DFT results

Formula	Space group	Method	Result
CaNi<sub>12</sub>B<sub>6</sub>	R-3m	r²SCAN	interband contribution to ε<sub>2</sub> at 3 eV 9.4; interband contribution to ε<sub>2</sub> at 5 eV 7.3
Ti<sub>4</sub>CN<sub>3</sub>	R-3m	r²SCAN	interband contribution to ε<sub>2</sub> at 3 eV 6.3; interband contribution to ε<sub>2</sub> at 5 eV 8.9
LaCuON	P4/nmm	r²SCAN	interband contribution to ε<sub>2</sub> at 0.5 eV 6.1; interband contribution to ε<sub>2</sub> at 0.75 eV 3.3; interband contribution to ε<sub>2</sub> at 1 eV 2.4; interband contribution to ε<sub>2</sub> at 1.25 eV 6.2; interband contribution to ε<sub>2</sub> at 1.5 eV 5.5; interband contribution to ε<sub>2</sub> at 2 eV 2.5
Rh<sub>7</sub>Ga<sub>3</sub>	C2/m	r²SCAN	interband contribution to ε<sub>2</sub> at 0.5 eV 110; interband contribution to ε<sub>2</sub> at 0.75 eV 79; interband contribution to ε<sub>2</sub> at 1 eV 62; interband contribution to ε<sub>2</sub> at 1.25 eV 46; interband contribution to ε<sub>2</sub> at 1.5 eV 39; interband contribution to ε<sub>2</sub> at 2 eV 30
Hf<sub>2</sub>ZnGa<sub>3</sub>	Cmmm	r²SCAN	interband contribution to ε<sub>2</sub> at 0.5 eV 28; interband contribution to ε<sub>2</sub> at 0.75 eV 20; interband contribution to ε<sub>2</sub> at 1 eV 22; interband contribution to ε<sub>2</sub> at 1.25 eV 22; interband contribution to ε<sub>2</sub> at 1.5 eV 22; interband contribution to ε<sub>2</sub> at 2 eV 21
LaAuZn<sub>2</sub>Ga	Imm2	r²SCAN	interband contribution to ε<sub>2</sub> at 0.5 eV 62; interband contribution to ε<sub>2</sub> at 0.75 eV 49; interband contribution to ε<sub>2</sub> at 1 eV 33; interband contribution to ε<sub>2</sub> at 1.25 eV 23; interband contribution to ε<sub>2</sub> at 1.5 eV 17; interband contribution to ε<sub>2</sub> at 2 eV 16
ScNb5C3	C2/m	r²SCAN	interband contribution to ε<sub>2</sub> at 0.5 eV 74; interband contribution to ε<sub>2</sub> at 0.75 eV 41; interband contribution to ε<sub>2</sub> at 1 eV 30; interband contribution to ε<sub>2</sub> at 1.25 eV 25; interband contribution to ε<sub>2</sub> at 1.5 eV 22; interband contribution to ε<sub>2</sub> at 2 eV 19
Y<sub>2</sub>Ni<sub>4</sub>ZnAs<sub>3</sub>	P-4m2	r²SCAN	interband contribution to ε<sub>2</sub> at 3 eV 9.7; interband contribution to ε<sub>2</sub> at 5 eV 9.0
BaSr<sub>3</sub>Zn	Pm-3m	r²SCAN	interband contribution to ε<sub>2</sub> at 0.5 eV 60; interband contribution to ε<sub>2</sub> at 0.75 eV 35; interband contribution to ε<sub>2</sub> at 1 eV 26; interband contribution to ε<sub>2</sub> at 1.25 eV 16; interband contribution to ε<sub>2</sub> at 1.5 eV 12; interband contribution to ε<sub>2</sub> at 2 eV 6.1
Li3PrBi2	P-3m1	r²SCAN	interband contribution to ε<sub>2</sub> at 3 eV 14; interband contribution to ε<sub>2</sub> at 5 eV 9.0
La<sub>2</sub>H<sub>5</sub>	I4<sub>1</sub>/amd	r²SCAN	interband contribution to ε<sub>2</sub> at 3 eV 3.4; interband contribution to ε<sub>2</sub> at 5 eV 5.6
ZnGa	Cmcm	r²SCAN	interband contribution to ε<sub>2</sub> at 0.5 eV 122; interband contribution to ε<sub>2</sub> at 0.75 eV 79; interband contribution to ε<sub>2</sub> at 1 eV 57; interband contribution to ε<sub>2</sub> at 1.25 eV 54; interband contribution to ε<sub>2</sub> at 1.5 eV 65; interband contribution to ε<sub>2</sub> at 2 eV 38
CoRhGa<sub>2</sub>	P4/mmm	r²SCAN	interband contribution to ε<sub>2</sub> at 0.5 eV 39; interband contribution to ε<sub>2</sub> at 0.75 eV 29; interband contribution to ε<sub>2</sub> at 1 eV 27; interband contribution to ε<sub>2</sub> at 1.25 eV 25; interband contribution to ε<sub>2</sub> at 1.5 eV 20; interband contribution to ε<sub>2</sub> at 2 eV 16
CsKCd2BiSb	P3m1	r2SCAN+rVV10	interband contribution to ε<sub>2</sub> at 0.5 eV 6.1; interband contribution to ε<sub>2</sub> at 0.75 eV 7.6; interband contribution to ε<sub>2</sub> at 1 eV 5.9; interband contribution to ε<sub>2</sub> at 1.25 eV 4.8; interband contribution to ε<sub>2</sub> at 1.5 eV 4.2; interband contribution to ε<sub>2</sub> at 2 eV 8.0
Ca<sub>3</sub>In<sub>2</sub>Sn	Cmmm	r²SCAN	interband contribution to ε<sub>2</sub> at 3 eV 9.1; interband contribution to ε<sub>2</sub> at 5 eV 5.3
SrCu<sub>3</sub>Pd<sub>4</sub>O<sub>12</sub>	Im-3	r2SCAN+U	interband contribution to ε<sub>2</sub> at 3 eV 11; interband contribution to ε<sub>2</sub> at 5 eV 5.6
Mg<sub>3</sub>Rh<sub>4</sub>B<sub>2</sub>	P2/m	r²SCAN	interband contribution to ε<sub>2</sub> at 0.5 eV 62; interband contribution to ε<sub>2</sub> at 0.75 eV 37; interband contribution to ε<sub>2</sub> at 1 eV 29; interband contribution to ε<sub>2</sub> at 1.25 eV 22; interband contribution to ε<sub>2</sub> at 1.5 eV 20; interband contribution to ε<sub>2</sub> at 2 eV 18
VRuRh<sub>4</sub>	Cmmm	r²SCAN	interband contribution to ε<sub>2</sub> at 3 eV 20; interband contribution to ε<sub>2</sub> at 5 eV 5.3
HoCuPb	P6<sub>3</sub>mc	r²SCAN	interband contribution to ε<sub>2</sub> at 3 eV 13; interband contribution to ε<sub>2</sub> at 5 eV 9.6
NbCoSi	P4/nmm	r²SCAN	interband contribution to ε<sub>2</sub> at 3 eV 16; interband contribution to ε<sub>2</sub> at 5 eV 9.0
Sc<sub>4</sub>Ir<sub>3</sub>In	P4/mmm	r²SCAN	interband contribution to ε<sub>2</sub> at 0.5 eV 43; interband contribution to ε<sub>2</sub> at 0.75 eV 54; interband contribution to ε<sub>2</sub> at 1 eV 46; interband contribution to ε<sub>2</sub> at 1.25 eV 30; interband contribution to ε<sub>2</sub> at 1.5 eV 19; interband contribution to ε<sub>2</sub> at 2 eV 9.5
LaSi<sub>3</sub>	P6<sub>3</sub>/mmc	r²SCAN	interband contribution to ε<sub>2</sub> at 0.5 eV 51; interband contribution to ε<sub>2</sub> at 0.75 eV 29; interband contribution to ε<sub>2</sub> at 1 eV 24; interband contribution to ε<sub>2</sub> at 1.25 eV 21; interband contribution to ε<sub>2</sub> at 1.5 eV 25; interband contribution to ε<sub>2</sub> at 2 eV 26
BaNi<sub>2</sub>Al<sub>3</sub>	Cmcm	r²SCAN	interband contribution to ε<sub>2</sub> at 0.5 eV 70; interband contribution to ε<sub>2</sub> at 0.75 eV 48; interband contribution to ε<sub>2</sub> at 1 eV 39; interband contribution to ε<sub>2</sub> at 1.25 eV 26; interband contribution to ε<sub>2</sub> at 1.5 eV 19; interband contribution to ε<sub>2</sub> at 2 eV 15
CaPtSb	P-6m2	r²SCAN	interband contribution to ε<sub>2</sub> at 0.5 eV 0.32; interband contribution to ε<sub>2</sub> at 0.75 eV 3.1; interband contribution to ε<sub>2</sub> at 1 eV 16; interband contribution to ε<sub>2</sub> at 1.25 eV 18; interband contribution to ε<sub>2</sub> at 1.5 eV 5.3; interband contribution to ε<sub>2</sub> at 2 eV 7.5
Sr<sub>2</sub>Pt<sub>4</sub>AlGe<sub>3</sub>	P-4m2	r²SCAN	interband contribution to ε<sub>2</sub> at 0.5 eV 85; interband contribution to ε<sub>2</sub> at 0.75 eV 56; interband contribution to ε<sub>2</sub> at 1 eV 32; interband contribution to ε<sub>2</sub> at 1.25 eV 21; interband contribution to ε<sub>2</sub> at 1.5 eV 17; interband contribution to ε<sub>2</sub> at 2 eV 11
SrSnS2F	P4/nmm	r²SCAN	interband contribution to ε<sub>2</sub> at 0.5 eV 1.5; interband contribution to ε<sub>2</sub> at 0.75 eV 0.01; interband contribution to ε<sub>2</sub> at 1 eV 0.25; interband contribution to ε<sub>2</sub> at 1.25 eV 0.86; interband contribution to ε<sub>2</sub> at 1.5 eV 1.6; interband contribution to ε<sub>2</sub> at 2 eV 4.7
Ni<sub>6</sub>Ge<sub>2</sub>As	P-62m	r²SCAN	interband contribution to ε<sub>2</sub> at 3 eV 10; interband contribution to ε<sub>2</sub> at 5 eV 9.2
La<sub>4</sub>BiPS<sub>2</sub>	P2/m	r2SCAN+rVV10	interband contribution to ε<sub>2</sub> at 0.5 eV 20; interband contribution to ε<sub>2</sub> at 0.75 eV 9.3; interband contribution to ε<sub>2</sub> at 1 eV 5.6; interband contribution to ε<sub>2</sub> at 1.25 eV 3.4; interband contribution to ε<sub>2</sub> at 1.5 eV 2.5; interband contribution to ε<sub>2</sub> at 2 eV 4.3
LaAu<sub>2</sub>Ge<sub>2</sub>	I4/mmm	r²SCAN	interband contribution to ε<sub>2</sub> at 0.5 eV 23; interband contribution to ε<sub>2</sub> at 0.75 eV 26; interband contribution to ε<sub>2</sub> at 1 eV 33; interband contribution to ε<sub>2</sub> at 1.25 eV 21; interband contribution to ε<sub>2</sub> at 1.5 eV 17; interband contribution to ε<sub>2</sub> at 2 eV 18
Zr2TiAg2	Cmmm	r²SCAN	interband contribution to ε<sub>2</sub> at 0.5 eV 58; interband contribution to ε<sub>2</sub> at 0.75 eV 38; interband contribution to ε<sub>2</sub> at 1 eV 37; interband contribution to ε<sub>2</sub> at 1.25 eV 41; interband contribution to ε<sub>2</sub> at 1.5 eV 39; interband contribution to ε<sub>2</sub> at 2 eV 32
La6Zn7	R-3m	r²SCAN	interband contribution to ε<sub>2</sub> at 3 eV 9.7; interband contribution to ε<sub>2</sub> at 5 eV 6.0
Y<sub>6</sub>Cu<sub>2</sub>Al	Immm	r²SCAN	interband contribution to ε<sub>2</sub> at 3 eV 9.4; interband contribution to ε<sub>2</sub> at 5 eV 5.0